formula	symmetry	system	theory	remark	result
tetragonal ordered BaHf0.5Zr0.5O3	#123	-2.4% biaxial strain in the (001) plane, other dimensions held	HSE06	-	calculated minimum vertical band gap 4.970 eV
MgSiAs2	Pna21	-	PET-MAD-S 1.6 (machine-learned potential)	without LO-TO splitting	highest phonon wavenumber at q = 0 (without LO–TO splitting) 400 1/cm
Fe3Cd	Cmmm	-	PBEsol	doubtful: the cells may differ in a second way, such as a distortion that only some of them made, so their differences needn't come from the stated change	DOS within ~0.4 eV of EF 0.924 states/eV per atom; spin polarisation near the Fermi level -37.18 %
rhombohedral ordered Cd0.8Zn0.2S0.2Te0.8	#160	-	PET-OMAD-S (machine-learned potential)	-	arithmetic mean of the Voigt and Reuss shear moduli 15.68 GPa; E_Hill 42.02 GPa; elastic stiffness coefficient c11 67.51 GPa; elastic stiffness coefficient c12 31.80 GPa; elastic stiffness coefficient c13 29.64 GPa; elastic stiffness coefficient c33 77.26 GPa
cubic MnRu2Sb	#225	-	HISS	-	lowest optical phonon frequency at Γ (imaginary shown as negative) 207.3 1/cm
Rb2NaInCl4	P2/m	-	PET-OMat-S (machine-learned potential)	-	arithmetic mean of the Voigt and Reuss shear moduli 7.87 GPa; E_Hill 20.29 GPa; Poisson's ratio (Voigt–Reuss–Hill average) 0.289; polycrystalline longitudinal sound velocity 3.061 km/s; isotropic aggregate VS 1.668 km/s; Debye temperature ΘD from the average sound velocity 172.6 K
LuHfN	P-6m2	-	r2SCAN	-	density ρ 12.25 g/cm3; average nearest-neighbor distance ⟨dNN⟩ 2.451 Å; unit-cell edge length a 3.245 Å; unit cell dimension c 10.93 Å; mean bond length between the Lu site and its 3 nearest neighbours 2.287 Å
tetragonal PdNiAgSn	#119	on the lattice of PdNiCuSn	rev-vdW-DF2	-	DOS within ~0.2 eV of EF 0.466 states/eV per atom; avg. Fermi velocity vF 6.395 10⁵ m/s; max. atomic spin moment ms 0.000 Bohr magnetons
trigonal In4B2As3Sb3	#156	-	optB86b-vdW	-	DOS within ~0.4 eV of EF 0.172 states/eV per atom
CaMg3Se4	Cm	at 1 GPa	PBEsol	-	lowest optical phonon frequency at Γ (imaginary shown as negative) 63.26 1/cm; mean clamped-ion dielectric constant 5.195; isotropically averaged refractive index n(λ → ∞) 2.279
monoclinic Bi2SSe2	#12	-	rVV10	-	lowest optical phonon frequency at Γ (imaginary shown as negative) 34.02 1/cm
trigonal KSrRhF6	#149	+1.5% biaxial strain in the (11-20) plane	r2SCAN	-	calculated bandgap 2.60 eV
TiPdSi	P-6m2	-	r2SCAN	-	E_form -0.75 eV per atom
tetragonal Sr2K2NiO2S2	#139	-	r2SCAN	-	magnetic moment 0.21 Bohr magnetons per atom
orthorhombic ordered Ge0.5Si2.5C	#25	+1.2% uniaxial strain along [100]	GFN1-xTB (tight binding)	-	lowest optical phonon frequency at Γ (imaginary shown as negative) 102.2 1/cm
tetragonal Y3Ru2Ag	#123	-	PET-OMAD-S (machine-learned potential)	-	max. Γ phonon freq. (computed cell) 209.0 1/cm